compound & system & functional & remark & Δγ$_{GB}$ (specific resistance change from the clean GB) [fΩ m²] & Sharvin-corrected specific resistance [fΩ m²] & average reflection probability R [%] & G/A (Landauer) [×10¹⁵ S/m²] \\
\hline
(101)-twinned MnP-type NiSi with Si replaced by Al at the twin boundary & 1.98 solute atoms per nm² & LAK + Landauer transport & the same calculation in r2SCAN missed its lab check on pure metals' clean boundaries; a lower structure may exist; may not be converged & 0.38 & 2.14 & 56.9 & 0.2665 \\
Zn at the Σ5 (310)[001] symmetric tilt grain boundary in bcc Mo & substituting for Mo, 1.27 solute atoms per nm² & PBEsol + Landauer transport & the same calculation in r2SCAN missed its lab check on pure metals' clean boundaries; may not be converged & 0.144 & 0.781 & 49.7 & 0.6364 \\
Si-doped Σ13 (431)[$\bar{1}$11] symmetric tilt grain boundary of bcc W & substituting for W, 3.91 solute atoms per nm² & PBEsol + spin-orbit coupling + Landauer transport & the same calculation in r2SCAN missed its lab check on pure metals' clean boundaries; the solute changed the boundary's structure; the functionals differ widely on the added resistance; may not be converged & 0.030 & 1.57 & 54.8 & 0.3479 \\
Sn at the Σ5 CSL twist boundary on the (001) plane of fcc Ir & substituting for Ir, 2.71 solute atoms per nm² & LAK + Landauer transport & the same calculation in r2SCAN missed its lab check on pure metals' clean boundaries; may not be converged & 0.363 & 0.987 & 66.3 & 0.6717 \\
P at the Σ17 (410)[001] symmetric tilt grain boundary in fcc Cu & substituting for Cu, 1.26 solute atoms per nm² & LAK + Landauer transport & the same calculation in r2SCAN missed its lab check on pure metals' clean boundaries; may not be converged & 0.11 & 0.244 & 21.6 & 0.8880 \\
Ni substituting for Cu at the Σ5 (310)[001] symmetric tilt grain boundary in θ-CuAl2 & 1.1 solute atoms per nm² & LAK + Landauer transport & the same calculation in r2SCAN missed its lab check on pure metals' clean boundaries; may include another fault beside the boundary; may not be converged & 0.011 & 0.535 & 32.7 & 0.6119 \\
Zn substituting for Sc at the Σ5 (310)[001] symmetric tilt grain boundary in L12 Al3Sc & 0.95 solute atoms per nm² & r2SCAN + Landauer transport & this method missed its lab check on pure metals' clean boundaries; may not be converged & -0.030 & 1.76 & 50.5 & 0.2865 \\
Co-decorated (21$\bar{3}$1) twin boundary of hcp-Ru & substituting for Ru, 1.07 solute atoms per nm² & PBEsol + Landauer transport & the same calculation in r2SCAN missed its lab check on pure metals' clean boundaries; what a magnetic solute adds depends strongly on the functional; the functionals differ on the solute's moment; may not be converged; its magnetic state is unsure & 0.003 & 0.770 & 53.7 & 0.6984 \\